Calculated properties

corundum (aluminum(III) oxide), C_O-C_O pair, charge -1, spin 1/2, about C1 symmetry, nucleus: O with 4 Al at 1.83 to 2.10 Å, 3.56 Å from the atom with the most spin / PBEsol on HSE06 geometries / a_iso(¹⁷O): -10.9 MHz / ¹⁷O anisotropic HFCC A_aniso (A∥ = A_iso + 2A_aniso): -2.28 MHz / net spin within the atom's Voronoi cell: 0.015 electrons
tungsten(IV) selenide, Se PKA, 2H stacking, CN = 3 (W), N = 150 atoms, T = 0 K, lattice from r2SCAN+rVV10, recoil tilted ~3° from [000-1], 128° from the vector to a bonded atom, impact parameter b = 0.2 Å for the W 4.9 Å downrange, E_PKA = 46.9 eV, single run / r2SCAN molecular dynamics / number of selenium vacancies remaining: 0.00 / number of tungsten vacancies remaining: 1 / number of displaced atoms remaining (interstitial, off-site or antisite): 1 / like-atom replacement count: 0.00 / final PKA displacement: 0.0 angstrom
otherwise H-covered Si(001)-2×1, band of the symmetric Si-H stretch of SiH3 bonded to Si (one mode per cell) at the reacting site after the step SiH3CH3(g) → SiH3* + CH3* (at the two atoms of one dimer (bare Si and bare Si)), 2.4 nm² cell / rev-vdW-DF2 (remark: the product may have lower forms) / avg. bond length (stretching bonds): 1.498 angstrom
β-Si3N4(0001) with 6.0 NH2 and 6.0 NH per nm², band of the skeletal bend at CH bonded to two C and Hf (the lower in wavenumber of 2 such; 2 modes per cell) at the reacting site after the step N-H* + HfCp(NMe2)3 → N-Hf(C5H5)(NMe2)2* + HNMe2, 1.5 nm² cell / GGA-PBEsol (remark: not checked against measurements; the product may have lower forms) / infrared band strength per cell for out-of-plane polarisation: 0.6 km/mol
bare Cu(111), surface Cu atom (bonded to 9 Cu, and to Ti of the adsorbate; 0.1 Å above the adsorbate-free surface's top heavy atom) beside intact adsorbed Ti(NMe2)4, coverage 0.67 per nm² / r2SCAN+rVV10 / Cu-Cu bond length (min): 2.47 angstrom / length of the longest copper–copper bond: 2.58 angstrom / distance from surface Cu to the bonded Ti atom of the adsorbate: 3.09 angstrom
homogeneous gas reaction in which SiH2I2 and SnCl4 swap ligands to yield SiHClI2 and SnHCl3 / CCSD(T)//ωB97X-D3(BJ) (remark: not checked against measurements) / enthalpy of reaction at 298 K: -15.4 kJ mol⁻¹
otherwise H-covered 4H-SiC(0001) with bilayer steps, reaction H(g) + SiH2Cl* → SiH2* + HCl(g) (abstraction by a radical) at a surface C atom at a step's edge, a neighbouring C bears H, 2.62 nm² cell / transition-state theory on ωB97M-V//r2SCAN+rVV10 (remark: r2SCAN+rVV10 missed its lab check on barriers) / log10 r (r in s⁻¹ per free site), from the gas phase at 1 Torr and 1100 °C: 2.9 / log10 r (r in s⁻¹ per free site), from the gas phase at 1 Torr and 1350 °C: 3.3 / log10 r (r in s⁻¹ per free site), from the gas phase at 1 Torr and 1600 °C: 3.7
WF6 on fluorinated monoclinic ZrO2(001) with F_br at 7.5 nm⁻², adsorbed without dissociation, 0.93/nm² / HSE06-D3//r2SCAN+rVV10 (remark: not checked against measurements) / ΔE_ads (negative means binding): -1.23 eV
the reaction Ru(C2H5)Cp(CO)2* + O* → Ru(cyclo[CCHCHCHCH])(C2H5)(CO)2* + OH* on Ru(10-15) precovered with 5.9 O per nm², 1.69 nm² cell / r2SCAN+rVV10//rev-vdW-DF2 (remark: the same calculation in rev-vdW-DF2 missed its lab check on clean surfaces' barriers; the barrier may be far too high, as the path may not begin at the reactant's lowest pose; the layer rearranges into a higher form than its reference, and a lower one may exist; the search may have missed a lower arrangement of the layer; the clean surface's cell may differ in width) / TS energy shift, covered minus clean surface, gas-referenced: 2.51 eV
cubic aluminium [Fm-3m, no. 225], Os diffusion by exchange with a vacancy, on the Al sublattice, in a pair with one Al vacancy / r2SCAN meta-GGA (remark: this method missed its lab check on differences between solutes) / activation energy of diffusion with equilibrium vacancies: 3.14 eV / Ea for diffusion at constant cv: 2.40 eV
AlHI adsorbed on Al-terminated D023-ZrAl3(110) / optB88-vdW//rev-vdW-DF2 (remark: the same calculation in rev-vdW-DF2 missed its lab check) / formation energy using bulk aluminum and the gas-phase HI molecule as references: -2.01 eV
monoclinic (P21/c) ZrO2 with Y on 6.25% of the cation sites and H on 3.12% of the anion sites, stress-free, one quasi-random Zr30Y2O62H2 cell / GGA-PBEsol (remark: not checked against measurements) / computed band gap (counting any defect levels): 3.74 eV
amorphous In-Ga-Zn-O (In:Ga:Zn = 2:1:3), O atom (neighbours Zn at 1.95 Å (which has 4 O), Zn at 2.02 Å (5 O), Zn at 2.11 Å (5 O), In at 2.19 Å (5 O)), non-defective cell, melt-quench realization 2, spectrum broadened by 1 eV, photon energies calibrated using the experimental ZnO peak / LAK with a full core hole on r2SCAN geometries (remark: such values missed their lab check; a learned potential made the glass) / oxygen K-edge XAS onset (0.25 Mb cross-section threshold): 531.88 eV / center of gravity of the O K-edge absorption from 528 to 548 eV: 538.55 eV / O K-edge XANES peak energy (peak 1 of 2): 534.6 eV / E_peak (O K-edge XAS, 2nd of 2 peaks): 546.8 eV
fluorine-terminated rutile GeO2(110), terminal F 5.6 nm⁻², bridging F 5.6 nm⁻², etch step *GeF2 + *O + HF(g) + HF(g) → *GeF2-F + *O-H + HF(g) (HF splitting its H-F bond over GeF2 and O, with a second HF as the proton's relay), initial Ge coordination: O at 1.84, O at 1.84, O at 1.86, O at 1.86, F at 1.92, F at 1.92 Å, lateral cell area 1.07 nm² / r2SCAN+rVV10 (remark: not checked against measurements; sensitive to the slab's thickness) / total binding energy of the two coadsorbed reactants relative to the free molecules and surface (negative if bound): -0.75 eV
CH2 adsorbed on α-cristobalite SiO2(101) with 2.4 –OSi(CH3)3 and 2.4 –OH per nm², adsorbed without dissociation, 0.61/nm² / r2SCAN+rVV10 (remark: distant slab atoms move, so it may depend on the cell's size; one of several forms of this termination; at best metastable, as a reacted form is lower in r2SCAN+rVV10) / minimum nonbonded C(ads)···H(surf) distance: 2.19 angstrom / largest C-H bond length change, adsorbed minus free molecule: 0.003 angstrom
gaseous CrO2(OEt)2, name: diethoxodioxochromium / PBE0-D3(BJ)//ωB97X-D3(BJ) (remark: not checked against measurements; the double hybrid and the other functionals disagree) / ionisation energy (vertical): 10.09 eV / vertical electron affinity: 1.79 eV / electron affinity E(optimized neutral) − E(optimized anion): 2.62 eV / VDE of the anion: 3.39 eV
orthorhombic hafnium(IV) oxide [Pca21, no. 29], Y_Hf-C_O pair, charge 0, spin 1/2, on the O site with 4 Hf at a mean 2.18 Å, about C1 symmetry, nucleus: Hf with 6 O at 2.06 to 2.24 Å and 1 C at 2.38 Å, 2.38 Å from the atom with the most spin / PBEsol on HSE06 geometries (remark: the electron may be partly the host's own) / net spin within the atom's Voronoi cell: 0.056 electrons
Ir(111), with a quarter layer of O in fcc hollows (2×2), gain peak (mostly the C-H stretch of CH bonded to two C and Ru; the lower in wavenumber of 2 such) in the infrared difference spectrum (after less before, reacting groups only, field normal to the surface, 20 cm-1 line width) of the step Ru(EtCp)2 → C14H17Ru* + H* (Ru(EtCp)2 dissociates at a C-H bond of an ethyl's CH3), 1.0 nm² cell / r2SCAN+rVV10 (remark: not checked against measurements; the product may have lower forms) / height-matched single-line IR intensity gained per simulation cell: 1.8 km/mol
interstitial oxygen close to the interface of m-ZrO2(001) with amorphous SiO2, 3.6 Å into the monoclinic ZrO2 from interface 1, bonded to 1 O + 3 Zr at charge +2, bonded to 3 Zr at charge -2 / HSE06 hybrid DFT (remark: one site in one model; a metastable level; its depth differs with its charge; this method missed its lab check) / thermodynamic transition level ε(+2/+1) referenced to the valence band maximum of monoclinic ZrO2: 1.91 eV / (+2/+1) CTL below the CBM of m-ZrO2: 3.30 eV / defect level (+2/+1) above EV of a-SiO2: 2.47 eV / conduction band minimum of amorphous SiO2 minus the (+2/+1) charge transition level: 5.00 eV
(0001) surface of AlN with three fluorine atoms for every four outermost aluminum atoms, Al atom (bonded to 2 C and Cl, and to F of the surface) of intact adsorbed AlMe2Cl, at a coverage of 1.00/nm² / r2SCAN ΔSCF on r2SCAN+rVV10 geometries (remark: its lab check passed, but had no case like this; the slab has an unscreened polarization field; the slab's own field lowers the top's lines by roughly 0.55 eV against the substrate's; at best metastable, as a reacted form is lower; a bond of the surface opens) / Al 2p3/2 binding energy shift relative to the substrate peak: 1.13 eV / Al 2p3/2 CLS in the initial-state approximation, relative to the substrate peak: 0.52 eV
HfF4(100), reaction Hf(tfac)2* + F* + Htfac(g) → Hf(tfac)3* + HF(g) (tfac = trifluoroacetylacetonate) at a top Hf atom (originally bonded to 6 F), 1.52 nm² cell / RPBE//r2SCAN+rVV10 (remark: not checked against measurements; a state may be metastable; crowded by its periodic images) / ΔE_rxn for the ligand-uptake step: 2.23 eV
isolated TiO2(100) slab of 8 cation layers cleaved from bulk anatase (I41/amd), 2×1 in-plane cell, uptake of 4 NH3 per face per 72 Å² / one-shot HSE06 on r2SCAN+rVV10 orbitals and geometries (remark: not checked against measurements; sensitive to the arrangement of H) / ionization energy shift with respect to the bare film (referenced to the bulk band edge, average of both faces): -2.53 eV
(0001) face of bare cobalt, ordered monolayer of the thiol C6H5F9S (R-SH → RS* + ½ H2, R = 1H,1H,2H,2H-perfluorohexyl), 3.81 molecules per square nanometre, with 2 in the computational cell / rev-vdW-DF2 (remark: not checked against measurements) / per-molecule reaction energy ΔEr (from the uncoated surface and gaseous reactant, ΔEr < 0 favorable): -2.13 eV / area-normalized reaction energy with respect to the uncoated substrate and the vapor (negative values favorable): -8.1 eV/nm² / work function of the bare surface: 5.23 eV
I substituting for one Ni atom at a depth of 5.0 Å in Ni/Si-terminated NiSi(010), b < a < c setting / r2SCAN+rVV10 on rescaled rev-vdW-DF2 geometries (remark: the same calculation in rev-vdW-DF2 missed its lab check on pure metals; metastable, as a structure with a displaced host atom lies lower) / substitutional defect formation energy E_f (I source: gaseous HI − ½ H2, Ni sink: ferromagnetic solid Ni): 6.77 eV